Calculated properties

ScTaGe (P4/nmm) by r2SCAN => slope of ln(magnetic moment) vs. ln(volume) 0.53, bulk modulus 127 GPa